First-principles data

Q: What does r2SCAN+rVV10 give for Ca3 Li2 P4 Zn2 (space group C2/m, #12)?
A: The magnetic moment per atom is 0.00 μB per atom.